Calculations on the reaction O-H* + RuO4 → O-RuO3(OH)* at a full inhibitor layer of 2,2,6,6-tetramethyl-3,5-heptanedione (enol) (bound by Hthd + OH* → C11H19O2* + H2O; 1.4 per nm²) on a-SiO2 (4.1 OH/nm²) (cell footprint 1.45 nm²) with r2SCAN+rVV10 (remark: one patch of a glass that a learned potential made; the reference layer relaxed to a lower form; the slab has a lower form) yield a partial charge of the reacting H atom at the transition state from Bader analysis of 0.65 e and a partial charge of the reacting Ru atom at the transition state from Bader analysis of 2.41 e.
Calculations on the reaction N-H* + SiMe(NMe2)3 → N-SiMe(NMe2)2* + HNMe2 (SiMe(NMe2)3 = tris(dimethylamino)(methyl)silane) on amorphous Si3N4 with 4.3 NH2 and 4.3 NH per 100 Å² of surface (cell footprint 1.16 nm²) with r2SCAN+rVV10 (remark: one patch of a glass that a learned potential made; the slab has a lower form) yield a partial charge of the reacting H atom at the transition state from Bader analysis of 0.50 e and a partial charge of the reacting Si atom at the transition state from Bader analysis of 3.09 e.